Computed values

tetragonal Al1 O6 Sc1 Y2 (space group I4/m, No. 87), at 4 GPa | TASK | calculated electronic band gap: 4.78 eV
tetragonal Al1 As2 Tl1 (space group P4/mmm, No. 123), at 4.5 GPa | r²SCAN | volume per atom: 20.6 Å³/atom
rhombohedral Mg1 Pb1 S2 (space group R3m, No. 160) | HSE06@PBE | calculated Eg^dir: 2.339 eV
rhombohedral C8 Co3 Mn3 (space group R-3m, No. 166) | GGA-PBE | ΔEf: 1.04 eV/atom
alpha-Li3N, +1% uniaxial strain along [0001], other dimensions held | GW (G0W0@PBEsol) (remark: doubtful: the differences between the cells may be largely numerical noise or rounding) | calculated Eg^dir: 2.013 eV
hexagonal C2 Si1 Ta1 (space group P63mc, No. 186) | GGA-PBEsol (remark: doubtful: it includes the strain energy of another functional's geometry) | ΔEf: 0.12 eV/atom
trigonal Cl2 Co1 (space group P-3m1, No. 164) | HSEsol | largest local spin magnetic moment μ_spin: 2.657 μ_B [lab value: Cl2 Co1 (rhombohedral, R-3m): ordered moment 3.1 μB (for Co, neutron diffraction)]
monoclinic Al3 As2 Sb1 (space group Cm, No. 8), +2% biaxial strain in the (001) plane | LDA | volume per atom: 25.1 Å³/atom
PdAu4Cu3Sn4 (space group C2/m), +0.8% uniaxial strain along [010] | LDA | volume per atom: 17.5 Å³/atom
orthorhombic Ag1 Al1 Ni1 Pt1 (space group Pmmm, No. 47) | LDA | ΔEf: -0.43 eV/atom
α′-Ag3In, +0.8% biaxial strain in the (111) plane | PET-OMAD-S (machine-learned potential) | strain energy: 0.909 meV/atom | average in-plane stress (σxx + σyy)/2 (tensile > 0): 1.036 GPa
SbCrO3 (space group P4mm) | rev-vdW-DF2 | density of states N(E) averaged over approximately EF ± 0.4 eV: 0.128 states/eV per atom | largest local spin magnetic moment μ_spin: 2.565 μ_B
ScGaN2 (space group R-3m) | LDA (remark: doubtful: it includes the strain energy of another functional's geometry) | relative energy E_rel (reference: Fd-3m ordering): -6.630 meV/atom
2H-ZnS, +2% biaxial strain in the (0001) plane | HSE06@PBE | calculated Eg^dir: 3.061 eV [lab value: unstrained ZnS (2H, P63mc): band gap 3.91 eV (2 K, gap at Gamma)]
cubic As1 Mn1 (space group F-43m, No. 216) | r²SCAN | net magnetization: 2.00 Bohr magnetons per atom [lab value: As1 Mn1 (NiAs type, P63/mmc): saturation moment per atom 1.7 μB (0 K)]
monoclinic Mo1 Si6 Ta1 V1 (space group P2, No. 3), +1.2% biaxial strain in the (001) plane | r²SCAN | calculated electronic band gap: 0.00 eV